Calculated properties

r2SCAN with spin–orbit coupling gives n-type carriers in ZnSr2P2 (No. 36) a maximum PF/τ at 300 K with a Seebeck coefficient of at least 100 μV/K in magnitude of 6.0 ×10¹⁰ W/(m K² s) and a maximum PF/τ at 600 K with a Seebeck coefficient of at least 100 μV/K in magnitude of 16 ×10¹⁰ W/(m K² s).